Simulation summary

At the LAK + defect scattering theory level, Zn on Ru's site in RuAl (space group Pm-3m) (remark: not checked against measurements) shows a dilute-limit defect resistivity per at.% of 5.04 μΩ cm per at.%.
At the ωB97M-V//ωB97X-D3(BJ) level, electron attachment to an isolated InF2(OH) molecule with dissociation into neutral InF2 and the OH⁻ anion (remark: not checked against measurements) shows a thermochemical threshold Eth(0 K) of 1.69 eV.
According to DD-PBE0, an O vacancy occupied by a single H atom in amorphous In-Ga-Zn-O (In:Ga:Zn = 3:2:1) (mean over sites) (remark: a learned potential made the glass; not checked against measurements; leaves out levels buried in the valence band, so may be too shallow; some of its traps are shallow in r2SCAN, and may ionise in a larger cell) has an occupied defect Kohn–Sham eigenvalue relative to the CBM, charge -1 of -1.52 eV.
According to HSE06, Sn migration by the vacancy mechanism in hexagonal La2O3 (space group P-3m1) (path: the lowest for long-range travel within one plane, on La's site, paired with a vacancy of La, charge -2) (remark: a rival form or path lies close; depends on the cell's size; not checked against measurements) has a ΔVm (> 0 if the migration barrier rises under compression) of 15.9 Å^3, a ∂Em/∂ε_biax in the (001) plane, tensile strain positive of -83 meV/%, a smallest signed change in migration barrier per unit tensile strain over all orientations, uniaxial stress along [100] of -80 meV/% and a (∂Em/∂ε)_max over orientations, uniaxial stress along [100], tension positive of 105 meV/%.